Simulation summary

At the PBEsol level, Ni$_{5}$CoFe$_{2}$ in Cmmm, #65 shows a bulk modulus of 229 GPa.
At the vdW-DF-C09 level, a 2D sheet of Pt$_{2}$Hf$_{3}$Se$_{10}$ in C2/m, #12 (1 layer) shows a theoretical band gap of 0.78 eV.